DFT results

| formula | case | theory | remark | binding energy of the Ta 4f7/2 photoemission line (zero at the Fermi level, calibrated using one measured line) [eV] | Ta 4f7/2 CLS relative to the substrate component [eV] |
|---|---|---|---|---|---|
| adsorbate-free Ta(110) | surface Ta atom (bonded to H and 10 Ta, and to Ru of the adsorbate; 0.1 Å above the adsorbate-free surface's top heavy atom) beside reacted Ru(EtCp)2 (split into C14H17Ru (on Ta) and H (on Ta)), coverage 0.81 per nm² | PBEsol ΔSCF on r2SCAN+rVV10 geometries | its lab check passed, but had no case like this; other products may be lower | 22.10 | 0.54 |